Computed values

Q: What does r²SCAN give for CaAuIn (space group P6̄m2)?
A: The nearest-neighbour Au–In distance is 2.76 Å and the nearest-neighbour Ca–Au distance is 3.32 Å.

Q: What does r2SCAN+rVV10 give for Rb₂PbPuBr₈ (space group P2/m)?
A: The nearest-neighbour Pu–Br distance is 2.74 Å, the nearest-neighbour Pb–Br distance is 2.91 Å and the nearest-neighbour Rb–Br distance is 3.29 Å.

Q: What does r2SCAN+rVV10 give for Sn2SbAs (space group R3m)?
A: The nearest-neighbour Sn–As distance is 2.84 Å and the nearest-neighbour Sn–Sb distance is 3.05 Å.

Q: What does r2SCAN+rVV10 give for C₄H₆ClLiN₂ (space group Pca2₁)?
A: The nearest-neighbour C–H distance is 1.09 Å, the nearest-neighbour C–N distance is 1.15 Å, the nearest-neighbour Li–N distance is 2.02 Å and the nearest-neighbour Li–Cl distance is 2.31 Å.

Task: estimate the r²SCAN result for NbPd₁₂Zn₃ (space group P4/mmm).
Answer: nearest-neighbour Pd–Zn distance 2.70 Å, distance between nearest palladium atoms 2.74 Å and nearest-neighbour Nb–Pd distance 2.75 Å

Q: What does r²SCAN give for Mo₃Ni (space group Cmmm)?
A: The nearest-neighbour Mo–Ni distance is 2.54 Å and the distance between nearest molybdenum atoms is 2.66 Å.

Task: estimate the r²SCAN result for NbRhIn (space group Immm).
Answer: distance between nearest niobium atoms 2.56 Å and nearest-neighbour Rh–In distance 2.66 Å

Task: estimate the r2SCAN+rVV10 result for C₁₀H₁₂Br₆N₄O (space group Fdd2).
Answer: nearest-neighbour H–Br distance 2.22 Å

Q: What does r²SCAN give for Y2Co2Sn2C (space group C2/m)?
A: The nearest-neighbour Co–C distance is 1.70 Å, the nearest-neighbour Co–Sn distance is 2.48 Å and the nearest-neighbour Y–C distance is 2.67 Å.

Q: What does r²SCAN give for Ag3RhF7 (space group Cm)?
A: The nearest-neighbour Rh–F distance is 1.94 Å and the nearest-neighbour Ag–F distance is 2.15 Å.

Task: estimate the r²SCAN result for HfIrGe (space group P6̄2m).
Answer: nearest-neighbour Ir–Ge distance 2.50 Å and nearest-neighbour Hf–Ge distance 2.78 Å

Task: estimate the r²SCAN result for PbCdZnF₆ (space group P3̄1c).
Answer: nearest-neighbour Zn–F distance 2.03 Å, nearest-neighbour Cd–F distance 2.23 Å and nearest-neighbour Pb–F distance 2.47 Å

Q: What does r²SCAN give for PdAu₂Zn₄ (space group Cmmm)?
A: The nearest-neighbour Au–Zn distance is 2.63 Å and the nearest-neighbour Pd–Zn distance is 2.65 Å.

Q: What does r2SCAN+rVV10 give for C₁₃H₁₁N₃O₇ (space group P2₁)?
A: The nearest-neighbour H–O distance is 1.01 Å, the nearest-neighbour H–N distance is 1.03 Å, the nearest-neighbour C–H distance is 1.08 Å, the nearest-neighbour O–N distance is 1.22 Å, the nearest-neighbour C–O distance is 1.25 Å and the distance between nearest carbon atoms is 1.38 Å.

Q: What does r²SCAN give for MgZr₂Rh (space group P4mm)?
A: The nearest-neighbour Zr–Rh distance is 2.75 Å, the nearest-neighbour Mg–Rh distance is 2.79 Å and the distance between nearest zirconium atoms is 3.12 Å.

Task: estimate the r²SCAN result for CdTiTeO₆ (space group P3̄1c).
Answer: nearest-neighbour Te–O distance 1.93 Å, nearest-neighbour Ti–O distance 1.97 Å and nearest-neighbour Cd–O distance 2.34 Å